r²SCAN run on monoclinic ZrO2 (P21/c), Y on Zr's site next to interstitial F, charge -2 (remark: such values missed their lab check, which had only other elements) finished: initial-state Zr 3d core-level binding energy shift relative to the pristine crystal for an atom 2.8 Å from the defect center = -0.31 eV, initial-state Zr 3d core-level binding energy shift relative to the pristine crystal for an atom 3.2 Å from the defect center = -0.20 eV
r²SCAN run on HfZrO4 (Pc), Al on Hf's site next to Y on Zr's site, polar orthorhombic phase, Hf and Zr in alternate (001) planes, charge -2 (remark: such values missed their lab check, which had only other elements) finished: initial-state Zr 3d core-level binding energy shift relative to the pristine crystal for an atom 3.5 Å from the defect center = -0.56 eV, initial-state Zr 3d core-level binding energy shift relative to the pristine crystal for an atom 4.6 Å from the defect center = -0.30 eV